Calculated properties

| crystal | symmetry | system | functional | remark | result |
|---|---|---|---|---|---|
| Ti2VPd8(001) surface | C2/m, no. 12 | 11.9 Å thick | DFT-r2SCAN | - | density of states within about 0.2 eV of the Fermi level 0.689 states/eV per atom |
| WSeO6 | R-3 | - | DFT-r2SCAN | - | mean electron mass 0.83 m_e |
| MnIr7 | I4/mmm | - | PBEsol+DMFT | - | largest lasting moment of a d shell in the paramagnet 2.638 μB; largest instantaneous moment of a d shell 3.065 μB |
| güggenite (MgCu2O3) | - | - | DFT-PBEsol | - | density of states within about 0.4 eV of the Fermi level 0.346 states/eV per atom |
| Ba2Pt3ZnSi4 | C222, no. 21 | point defect La(Ba), 1 in every 6 substituted | HSE12 | - | density of states within about 0.4 eV of the Fermi level 0.322 states/eV per atom |
| RbAuSeS2(100) surface | C2/c, no. 15 | 12.1 Å thick | revTPSS | doubtful: the cells may differ in a second way, such as a distortion that only some of them made, so their differences needn't come from the stated change | ionization energy 5.01 eV |
| Nb7Rh6 | R-3m | (10-11) surface, 13.3 Å film | DFT-HSE06 | - | density of states within about 0.2 eV of the Fermi level 0.822 states/eV per atom |
| Sc2PdSi2(100) surface | P4/mbm, no. 127 | 6.3 Å thick | DFT-r2SCAN | - | mean distance to the nearest neighbour 2.576 Å; distance between the film's outermost nuclei 5.203 Å; shortest distance between two atoms 2.419 Å |
| Sn2SiS4 | Cm, no. 8 | - | DFT-PBEsol | doubtful: it relaxed to a cell whose proportions differ from the given one's by over 8% | volume 25.5 Å³/atom |
| ordered W0.5Mo0.5S1.5Se0.5 | Pmn2_1, no. 31 | two-dimensional structure, 3-layer slab | vdW-DF3-opt1 | doubtful | electron affinity 5.01 eV |
| Pb2CdSn2S5(11-20) surface | R-3m, no. 166 | 6.1 Å thick | DFT-r2SCAN | - | surface energy 0.42 J/m2 |
| Y3PtNi8 | Cm | - | DFT-PBEsol | doubtful: it relaxed to a cell whose proportions differ from the given one's by over 8% | density of states within about 0.4 eV of the Fermi level 1.013 states/eV per atom |
| HfIn2 | P4/mmm, no. 123 | neutral point defect C(i), in the hafnium-rich limit, using a cell of 24 atoms | DFT-PBEsol | - | defect formation energy -0.18 eV |
| Au2AgZn4(0001) surface | R-3m, no. 166 | 20.7 Å thick | DFT-r2SCAN | - | work function 4.17 eV |
| SrGeN2 | P21/c | (001) surface, 13.1 Å film | DFT-PBEsol | - | ionization energy 3.35 eV |
| SnSi4C2Ge3 | Cm | neutral C interstitial, 30-atom cell | GFN1-xTB (tight binding) | - | density of states within about 0.4 eV of the Fermi level 0.228 states/eV per atom |
| MgPt2Ga | P6_3/mmc, no. 194 | neutral point defect Pt(i), relative to the pure elements, supercell of 32 atoms | DFT-r2SCAN | - | defect formation energy -0.89 eV |
| Pb3SnS2Se2 | Pmm2, no. 25 | neutral point defect V(S) (site 1 of 2), calculated in a cell of 32 atoms | SCAN | - | calculated gap between filled and empty levels 0.000 eV |
| CdCN2 | R-3m, no. 166 | point defect Lu(Cd), 1 in every 13 substituted | DFT-r2SCAN | - | lattice constant a 3.553 Å; lattice constant c 14.62 Å; mean distance from the doped site to its 6 nearest neighbours 2.300 Å; change in volume per atom 0.779 % |
| ordered In0.8Al0.2As0.6Sb0.4 | R3m, no. 160 | - | DFT-r2SCAN | - | density of states within about 0.2 eV of the Fermi level 0.030 states/eV per atom |
| Ni3Cu2Ga | P-3m1 | (10-10) surface, 10.3 Å film | DFT-HSE06 | - | work function 4.62 eV |
| G-phase MnAl12 | - | point defect Tl(Al), with 8.33% thallium | MS-PBEl | - | density of states within about 0.4 eV of the Fermi level 0.303 states/eV per atom |
| Sc2Ru12P7 | P-6, no. 174 | neutral point defect V(P) (5-fold site), relative to the pure elements, supercell of 42 atoms | DFT-PBEsol | - | defect formation energy 4.73 eV |
| Li3As | Immm, no. 71 | - | DFT-PBEsol | - | highest zone-centre vibration of the computed cell 467.2 cm⁻¹ |
| CaTiGe2O7 | C2, no. 5 | point defect F(O) (site 2 of 4), 1 in every 21 substituted | DD-r²SCANH | - | net spin moment of the cell 1 μB; largest spin moment on one atom 0.761 μB |
| Mo4AgCuAl10 | Pmmm | neutral O interstitial, 32-atom cell, from the pure elements | WC | doubtful: it includes the strain energy of another functional's geometry | defect formation energy -1.75 eV |
| Au3Sn3BiSb2 | P1, no. 1 | - | vdW-DF2 | doubtful: it includes the strain energy of another functional's geometry | energy of mixing from AuSnSb and AuSnBi in the R3 structure -0.427 meV/atom |
| ordered Mg0.75Zn0.25Se | P-43m, no. 215 | - | SOGGA | - | elastic constant C44 23.68 GPa; Poisson's ratio (Hill average) 0.358 |
| La2Ni3Ge | P-6m2, no. 187 | - | DFT-HSE06 | doubtful: it includes the strain energy of another functional's geometry | energy of formation -0.50 eV/atom |
| MgAuIn | F-43m, no. 216 | point defect Cd(In), 1 in every 16 substituted | DFT-HSE06 | doubtful | substitution energy 0.27 eV |
| YRh3Cu2 | P6/mmm, no. 191 | neutral point defect Cu(Rh), relative to the pure elements, supercell of 36 atoms | r²SCAN+rVV10 | doubtful: it includes the strain energy of another functional's geometry | defect formation energy -0.09 eV |
| Sc2HfSiO7 | Cm, no. 8 | neutral point defect V(O) (site 5 of 5), relative to the pure elements, supercell of 44 atoms | SevenNet-0 (machine-learned potential) | - | defect formation energy 6.99 eV |